DFT results

VNb3CN2 [Immm, no. 71]
functional: optB86b-vdW
density of states within about 0.2 eV of the Fermi level: 0.549 states/eV per atom

Pt5W [P-62m, no. 189], +1% uniaxial strain parallel to [1-100]
functional: PBEsol
density of states within about 0.2 eV of the Fermi level: 1.079 states/eV per atom
energy relative to the unstrained cell: 1.303 meV/atom
uniaxial stress, positive in tension: 2.797 GPa

Al2Ru3Ta [P4/mmm, no. 123]
functional: PBEsol
density of states within about 0.2 eV of the Fermi level: 0.392 states/eV per atom
shear modulus (Hill average): 123.8 GPa
Young's modulus (Hill average): 316.3 GPa
elastic constant C11: 426.0 GPa
elastic constant C12: 145.9 GPa
elastic constant C13: 145.0 GPa

PdPtTiMg [F-43m, no. 216]
functional: SOGGA11
density of states within about 0.2 eV of the Fermi level: 0.787 states/eV per atom
mean Fermi velocity: 3.733 10⁵ m/s
shear modulus (Hill average): 34.11 GPa
Young's modulus (Hill average): 94.64 GPa
elastic constant C11: 154.1 GPa
elastic constant C12: 132.8 GPa